## TlSrLuO4 (Pnma)
r²SCAN+rVV10 results
net magnetic moment μ: 0.00 μB/atom

## MgNiAs (#62)
r2SCAN meta-GGA results
formation energy: -0.50 eV/atom

## LiMgIrH6 (#216)
HSE06 hybrid DFT results
calculated E_gap: 4.52 eV

## pirquitasite (silver zinc tin sulfide) (#82)
r²SCAN+rVV10 results
theoretical density: 4.85 g cm⁻³
E_compound − E_competing phases: 8 meV atom⁻¹
E_coh per atom: 3.46 eV/atom
observed: density = 4.822 g/cm³ (pirquitasite, calculated from X-ray cell, X-ray diffraction)

## lead(II) chloride (#225)
r2SCAN meta-GGA results
formation energy: -1.38 eV/atom
observed: PbCl2 (C23, Pnma): formation enthalpy = -359.4 kJ/mol (298.15 K)

## Li4TiS4 (I222)
r²SCAN+rVV10 results
volume per atom: 19.5 Å3/atom

## YNb2CN2 (P-3m1)
DFT (PBE) results
net magnetic moment μ: 0.00 μB/atom

## I-Cu2WS4 (I-42m)
r²SCAN+rVV10 results
theoretical density: 4.96 g cm⁻³
E_compound − E_competing phases: 35 meV atom⁻¹
E_coh per atom: 4.66 eV/atom

## LuNi4Sn (F-43m)
DFT (PBE) results
calculated E_gap: 0.00 eV

## La2AsTe (#123)
DFT (PBE) results
net magnetic moment μ: 0.00 μB/atom

## FrSbO3 (#148)
HSE06+D3 results
E_compound − E_competing phases: -7 meV atom⁻¹

## ThSnBr6 (#148)
r²SCAN+rVV10 results
net magnetic moment μ: 0.00 μB/atom

## LaTaC2 (#12), He at an interstitial site (He_i)
r2SCAN meta-GGA results
He binding energy (one added atom): -1.45 eV
volume occupied by a single inserted He atom: 6.7 Å^3
net spin moment change of the simulation cell after inserting one helium atom: 0.00 Bohr magnetons

## HfCd2B (P-3m1)
r²SCAN, with faces that a learned potential relaxed and DFT didn't results
E_form of a 5 nm particle from MLFF-relaxed slabs not re-relaxed in DFT: -0.229 eV/atom

## CdZn25OS25 (R3)
HSE06 hybrid DFT results
theoretical density: 4.14 g cm⁻³

## Ca2OsH6 (#225), H interstitial (H_i)
r²SCAN, against HSE06's band edges results
donor level of interstitial hydrogen below the conduction-band minimum: 0.92 eV
acceptor transition level relative to the valence band maximum: 3.07 eV
deepest defect transition level, from the nearer of the VBM and CBM: 0.92 eV